Computed values

Task: estimate the r²SCAN+rVV10+SOC result for Rb2ZrClI3Br2 (Cm).
Answer: ΔE_f -1.91 eV/atom

Q: What does PBEsol give for FeMo2Mn (F-43m)?
A: The ΔE_f is 0.13 eV/atom.